Simulation summary

Formula & Space group & Case & Functional & Near-Fermi-level density of states (DOS, window half-width ≈ 0.4 eV) [states/eV per atom] \\
\hline
Hf3 N8 Nb2 Zr3 & C2/m, monoclinic & neutral niobium-site vacancy, calculated in a cell of 48 atoms & DFT-r2SCAN & 0.272 \\
Ni3 P4 Ru1 Y2 & P-4m2, tetragonal & neutral phosphorus-site vacancy (site 1 of 3), calculated in a cell of 30 atoms & HSE12s & 0.352 \\
PdAu3Al & C2/m & neutral Pd-on-Au antisite (next to 4 Al, 8 Au and 1 Pd), 30-atom cell & r²SCAN+SOC & 0.299 \\
Ag5Al3 & R3m & In substituting for Ag (site 4 of 5), 1 in 20 & MS1 & 0.279 \\